First-principles data

We ran r2SCAN+U on KGdCuO3 in Immm and found that its IR intensity of the strongest mode is 1101 km/mol per formula unit, its total IR intensity per unit volume is 38.35 km/mol per Å³, its strength of the most intense infrared absorption line normalised to the summed strength of all lines is 33 % and its maximum zone-center phonon frequency without the nonanalytic correction is 590 cm⁻¹.